* gaseous TaF5(OMe2), name: (dimethyl ether)pentafluorotantalum: B2GP-PLYP-D3(BJ)//ωB97X-D3(BJ) (remark: not checked against measurements) IE_v 12.05 eV, first adiabatic ionization energy (cation fragmented but still loosely held together) 10.68 eV, adiabatic electron affinity 0.36 eV, vertical electron detachment energy of the anion 1.21 eV
* gaseous As(OEt), name: ethoxoarsenic: PBE0-D3(BJ)//ωB97X-D3(BJ) (remark: not checked against measurements) IE_v 8.18 eV, ionization energy (adiabatic) 7.88 eV, EA_v 0.70 eV, adiabatic electron affinity 0.84 eV, vertical electron detachment energy of the anion 0.92 eV
* gaseous AsF2Cl, name: chlorodifluoroarsine: CCSD(T)//ωB97X-D3(BJ) IE_v 11.86 eV
* gaseous SiH2(OSiMe3), name: dihydrido(trimethylsiloxo)silicon: r²SCAN-D4//ωB97X-D3(BJ) (remark: not checked against measurements) IE_v 7.89 eV, ionization energy (adiabatic) 6.83 eV, EA_v 0.44 eV, adiabatic electron affinity 1.15 eV, vertical electron detachment energy of the anion 1.90 eV
* gaseous NFCl, name: chlorofluoronitrogen: r²SCAN-D4//ωB97X-D3(BJ) (remark: not checked against measurements) IE_v 10.93 eV, ionization energy (adiabatic) 10.77 eV, EA_v 0.86 eV
* gaseous GaH2(NEtMe), name: (ethylmethylamido)dihydridogallium: CCSD(T)//ωB97X-D3(BJ) IE_v 8.33 eV
* gaseous WHCl, name: chlorohydridotungsten: ωB97M-V//ωB97X-D3(BJ) (remark: not checked against measurements) IE_v 8.37 eV, ionization energy (adiabatic) 8.17 eV, EA_v 0.92 eV, adiabatic electron affinity 1.36 eV, vertical electron detachment energy of the anion 1.94 eV
* gaseous Rh(allyl)(CO), name: (allyl)(carbonyl)rhodium: PBE0-D3(BJ)//ωB97X-D3(BJ) (remark: not checked against measurements) IE_v 7.55 eV, ionization energy (adiabatic) 7.38 eV, EA_v 0.65 eV, adiabatic electron affinity 0.89 eV, vertical electron detachment energy of the anion 1.10 eV
* gaseous Nb(O)H3, name: trihydridooxoniobium: CCSD(T)//ωB97X-D3(BJ) (remark: not checked against measurements) IE_v 11.53 eV, IE_ad (rearranged cation structure) 8.32 eV, EA_v 1.08 eV, adiabatic electron affinity 1.54 eV, vertical electron detachment energy of the anion 1.80 eV
* gaseous SiF4(NH3), name: amminetetrafluorosilicon: PBE0-D3(BJ)//ωB97X-D3(BJ) (remark: not checked against measurements) IE_v 12.68 eV, first adiabatic ionization energy (cation fragmented but still loosely held together) 10.00 eV
* gaseous CuCl(py), name: chloro(pyridine)copper: PBE0-D3(BJ)//ωB97X-D3(BJ) (remark: not checked against measurements; the double hybrid and the other functionals disagree) IE_v 8.36 eV, ionization energy (adiabatic) 8.28 eV
* gaseous AlCl(PH3), name: chloro(phosphine)aluminium: r²SCAN-D4//ωB97X-D3(BJ) (remark: not checked against measurements) IE_v 8.07 eV, ionization energy (adiabatic) 7.27 eV, adiabatic electron affinity 0.53 eV, vertical electron detachment energy of the anion 0.80 eV
* gaseous WCl4(NH2), name: amidotetrachlorotungsten: r²SCAN-D4//ωB97X-D3(BJ) (remark: not checked against measurements) IE_v 8.22 eV, ionization energy (adiabatic) 8.08 eV, EA_v 2.45 eV, adiabatic electron affinity 2.69 eV, vertical electron detachment energy of the anion 2.90 eV
* gaseous Ta(NtBu)Cl, name: (tert-butylimido)chlorotantalum: B2GP-PLYP-D3(BJ)//ωB97X-D3(BJ) (remark: not checked against measurements) IE_v 6.97 eV, ionization energy (adiabatic) 6.74 eV, EA_v 1.31 eV, adiabatic electron affinity 1.70 eV, vertical electron detachment energy of the anion 1.93 eV
* gaseous FeF2(CO), name: carbonyldifluoroiron: ωB97M-V//ωB97X-D3(BJ) (remark: not checked against measurements) IE_v 10.22 eV, ionization energy (adiabatic) 9.98 eV
* gaseous CF3COOH, name: trifluoroacetic acid: r²SCAN-D4//ωB97X-D3(BJ) (remark: this method's mean absolute error is over its lab check's limit) IE_v 11.50 eV